MoReS₄, freestanding sheet by r2SCAN -> E_form -0.65 eV atom⁻¹